First-principles data

[r2SCAN] interstitial O at the coincidence interface of Al3Sc(111) with Si-terminated 3C-SiC(111), lowest-energy site, one solute atom per 1.16 nm², 4:13 surface unit cell match, twist angle 13.9°, SiC strain 4.1% and 4.1% (remark: an idealized interface, with no sites tried inside the SiC): minimum O-Si distance from the solute = 1.72 Å, minimum O-Al distance from the solute = 1.87 Å, minimum O-Sc distance from the solute = 2.17 Å, Bader charge of the oxygen solute = -1.81 e, volume of the Voronoi polyhedron around the O solute = 11.2 Å^3
[PBE0-D3(BJ)] gas-phase reaction AlH3(NMe3) → AlH3 + NMe3 (remark: this method missed its lab check): bond strength as the dissociation enthalpy at T = 298 K = 136.3 kJ/mol, entropy of reaction, ΔS_rxn (T = 298 K, P = 1 bar) = 151 J/(mol K)
[r2SCAN+rVV10] t-Hf0.5Zr0.5O2:Tb (P42/nmc) with 12.5% Tb on the cation sublattice and 3.12% charge-compensating V_O on the O sublattice, zero external stress, random alloy modelled by one Hf14Zr14Tb4O62 SQS (remark: not checked against measurements; the tetragonal cell is distorted, and is tetragonal only on average; nearer to cubic than to tetragonal): shortest edge length of the pseudo-cubic unit cell = 5.122 Å, middle pseudocubic lattice parameter = 5.131 Å, largest pseudocubic lattice parameter = 5.136 Å
[PBEsol ΔSCF on r2SCAN+rVV10 geometries] amorphous HfO2 with 6.7 OH per nm², Sn atom (bonded to 4 N, and to O of the surface) of intact adsorbed Sn(NMe2)4, coverage 0.84 per nm² (remark: not checked against measurements; one small patch, and a learned potential made the glass; at best metastable, as a reacted form is lower; a bond of the surface opens): core-level Sn 3d5/2 binding-energy shift (relative to Sn bonded to 4 N in gaseous Sn(NMe2)4) = -0.49 eV
[r2SCAN] scandium- and niobium-codoped ZrO2, space group Pbcn (No. 60), cation-site fractions 12.5% Sc and 12.5% Nb, zero external stress, random alloy modelled by one Zr24Sc4Nb4O64 SQS (remark: not checked against measurements): shortest edge length of the pseudo-cubic unit cell = 4.944 Å, middle pseudocubic lattice parameter = 5.209 Å, largest pseudocubic lattice parameter = 5.717 Å
[detailed balance with unit sticking on optB88-vdW//rev-vdW-DF2] Al(CH3)I2 adsorbed on Al/Sc-terminated Al3Sc(111) (remark: the same calculation in rev-vdW-DF2 missed its lab check on binding energies): lg(k_des/s⁻¹) at T = 200 °C = -5.7, lg(k_des/s⁻¹) at T = 300 °C = -1.7, lg(k_des/s⁻¹) at T = 400 °C = 1.0
[DD-RSH-CAM] orthorhombic Ta3N5, Zn replacing Ta, Wyckoff position 8f, coordinated by 6 N at 2.09 Å on average: trap level Et − Ev (+1/0) = 1.23 eV, trap depth Ec − Et (+1/0) = 1.07 eV
[r2SCAN] amorphous In-Ga mixed oxide with a molar In-to-Ga ratio of 1:1, O atom (neighbours Ga at 1.94 Å (which has 4 O), Ga at 2.04 Å (5 O), In at 2.05 Å (3 O); 3.24 Å from the defect) at an O vacancy holding one H (charge 0; as H on metal; the missing O was bonded to 3 Ga; nearest metals Ga at 1.8 Å, In at 2.0 Å, Ga at 2.7 Å, Ga at 3.3 Å and Ga at 3.4 Å) (remark: not checked against measurements; a learned potential made the glass; this form is never the stable one in HSE06): ¹⁷O isotropic hfcc = -18.8 MHz, smallest-magnitude principal component of the oxygen-17 hyperfine interaction = -8.7 MHz, intermediate-magnitude principal value of the ¹⁷O hyperfine tensor = -9.1 MHz, ¹⁷O hyperfine principal value (largest in magnitude) = -38.5 MHz
[TASK on r2SCAN+rVV10 geometries] shorted SrRuO3(001)/PbZr0.5Ti0.5O3(001)/SrRuO3(001) MFM stack (tetragonal P4mm ferroelectric, SrO electrode termination), 17 cation planes thick, ending in (Zr,Ti)O2, ordered alloy, cubic perovskite SrRuO3 strained to fit the film, abrupt single-domain model (remark: the same calculation in HSE06 missed its lab check; sensitive to spin; a band edge is near the Fermi level in r2SCAN+rVV10, so carriers may spill into the film): electron Schottky barrier height with polarization pointing away from the interface = 2.62 eV, Φn (P pointing toward the interface) = 0.29 eV, hole SBH at the interface on the tail side of the polarization vector = 0.82 eV, hole Schottky barrier height with polarization pointing toward the interface = 3.15 eV
[harmonic transition-state theory on r2SCAN+rVV10//rev-vdW-DF2] the reaction CCCCC* → CCCC* + C* on Si-terminated MnP-type RhSi(011) (axes b < a < c) (remark: the same calculation in rev-vdW-DF2 missed its lab check on barriers): log10 of the forward rate constant in s⁻¹ at 200 °C = -8.6, log10 of the forward rate constant in s⁻¹ at 300 °C = -4.8, log10 of the forward rate constant in s⁻¹ at 400 °C = -2.0, log10 of the backward rate constant in site⁻¹ s⁻¹ at 300 °C and unit coverages = 2.5
[transition-state theory on HSE06-D3(BJ)//r2SCAN+rVV10 with a ωB97M-V cluster correction] Cl/Si(110), reaction GeCl2(g) + Cl* → GeCl3* (insertion in a surface bond) at a surface Si atom, slab model with a 1.25 nm² lateral cell (remark: not checked against measurements; includes the strain of a crowded layer): log10 of the gas-surface reaction rate in s⁻¹ per free site at a reactant gas pressure of 1 Torr and 400 °C = -13.1, log10 of the gas-surface reaction rate in s⁻¹ per free site at a reactant gas pressure of 1 Torr and 600 °C = -9.8, log10 of the gas-surface reaction rate in s⁻¹ per free site at a reactant gas pressure of 1 Torr and 800 °C = -7.6, log10 of the gas-surface reaction rate in s⁻¹ per free site at a reactant gas pressure of 1 Torr and 1000 °C = -6.2, log10[k(400 °C)/s⁻¹], starting from the adsorbed state = -5.2, log10[k(600 °C)/s⁻¹], starting from the adsorbed state = -1.3
[LDA] antipolar orthorhombic (Pbca) HfO2 with Si on 6.25% of the cation sites, with the dopants filling adjacent cation planes in turn, normal to the polar phase's c axis, stress-free, Hf30Si2O64 cell (remark: not checked against measurements): shortest edge length of the pseudo-cubic unit cell = 4.940 Å, middle pseudocubic lattice parameter = 4.995 Å, largest pseudocubic lattice parameter = 5.187 Å
[rev-vdW-DF2] an adlayer of CH3 on Si-terminated NiSi2(111), 1.15 nm² cell (remark: not checked against measurements): average E_ads at 0.9 adsorbates/nm², negative for exothermic adsorption = -2.70 eV, average E_ads at 3.5 adsorbates/nm², negative for exothermic adsorption = -2.63 eV, average E_ads at 5.2 adsorbates/nm², negative for exothermic adsorption = -2.58 eV, average E_ads at 7.8 adsorbates/nm², negative for exothermic adsorption = -2.54 eV
[r2SCAN] non-crystalline In2O3, In atom (bonded to 6 O; to 5 O without the defect; 3.32 Å from the defect) at interstitial H (charge -1; as a hydroxyl; nearest metals In at 2.6 Å, In at 2.7 Å, In at 2.8 Å, In at 2.8 Å and In at 3.1 Å) (remark: not checked against measurements; a learned potential made the glass; it may ionize in a larger cell; metals trap two of the electrons, and in HSE06 such forms are almost never as stable as charge +1; includes a lasting rearrangement of the glass; without the cell's charged background, about 0.2 eV higher per unit of positive charge; with the core hole its sign may differ): initial-state chemical shift of the In 1s binding energy from its mean in the defect-free film = 0.02 eV, initial-state ΔBE(In 1s) vs. the same atom without the defect = 0.07 eV
[optB86b-vdW on r2SCAN geometries] TiN (space group #225), interstitial Na atom (remark: not checked against measurements): heat of solution of Na from bulk sodium = 9.80 eV
[r2SCAN] substitutional Sn on the Si site at the (112)[1-10] symmetric tilt grain boundary of C11b MoSi2, 1.22 solute atoms/nm²: nearest-neighbour Sn–Si spacing (minimum) = 2.59 Å, nearest-neighbour Sn–Mo spacing (minimum) = 2.77 Å, Bader charge qB of the Sn impurity = 0.33 e, Δδn (normal expansion, relative to clean GB) = 0.03 Å
[optB88-vdW//rev-vdW-DF2] MoOCl4* dissociation to MoOCl3* + Cl* on H/Mo(321) with 10.8 H atoms/nm², slab area 1.11 × 10⁻¹⁴ cm² per cell (remark: the same calculation in rev-vdW-DF2 missed its lab check on clean surfaces' barriers; it may split as it lands): barrier height from the adsorbed reactant to the transition state = 0.01 eV
[scalar-relativistic MP2] an isolated pair of neutral As and Sb atoms, lowest electronic state found, relative to the separate atoms (remark: not checked against measurements): two-body interaction energy at 0.8 Å separation = 502.8 eV, two-body interaction energy at 0.9 Å separation = 305.9 eV, two-body interaction energy at 1 Å separation = 189.0 eV, two-body interaction energy at 1.1 Å separation = 119.6 eV, two-body interaction energy at 1.2 Å separation = 77.04 eV, two-body interaction energy at 1.3 Å separation = 49.92 eV
[r2SCAN] GaLi2 (space group #63), r²SCAN meta-GGA geometry, axes labelled b, a, c from longest to shortest: ⟨vF⟩ = 9.48 ×10⁵ m/s
[transition-state theory on rev-vdW-DF2//r2SCAN+rVV10] a-Si3N4 with 4.3 NH2/nm² and 4.3 NH/nm², reaction C2H3O2* + H2O → AcOH + OH* at a full inhibitor layer of acetic acid (bound by AcOH + NH2* → C2H3O2* + NH3; 4.3 per nm²), lateral cell area 1.16 nm², under 10 Pa of gas (remark: r2SCAN+rVV10 missed its lab check on layers' densities and losses; its edge-sharing tetrahedra may be unusually reactive; one patch of a glass that a learned potential made; the slab has a lower form): Arrhenius desorption energy E_des of the gaseous product, T = 250 °C = 0.70 eV, 250 °C desorption rate constant of the gaseous product, as log10(k/s⁻¹) = 10.8
[ωB97M-V//r2SCAN+rVV10] amorphous SiO2 with 4.1 OH/nm², tricarbonyl(trimethylenemethane)ruthenium adsorbed on a full inhibitor layer of tris(dimethylamino)(methyl)silane (bound by SiMe(NMe2)3 + H* → SiC5H15N2* + C2H7N; 1.4 per nm²), less one molecule per cell,, 1.45 nm² of surface per supercell (remark: not checked against measurements; one patch of a glass that a learned potential made; the slab has a lower form): molecular adsorption energy (negative if bound) = -0.85 eV
[r2SCAN+rVV10] rocksalt-structured Al0.67Sc0.33N with substitutional In at a cation fraction of 16.7%, zero external stress, random alloy modelled by one Al24Sc16In8N48 SQS (remark: this method missed its lab check): ΔE relative to wurtzite = 165.1 meV per formula unit
[optB88-vdW//rev-vdW-DF2] C2H5/IrAl(110) with mixed Al/Ir termination (remark: the same calculation in rev-vdW-DF2 missed its lab check): formation energy relative to CH4(g) and H2(g) = 1.02 eV
[ωB97X-D3(BJ)] gaseous MoO2(NH2)⁻, singlet, anion of: amidodioxomolybdenum: Mo partial atomic charge (Hirshfeld) = 0.31 e, Hirshfeld charge per O atom = -0.53 e, total Hirshfeld charge of the coordinated NH2 group = -0.25 e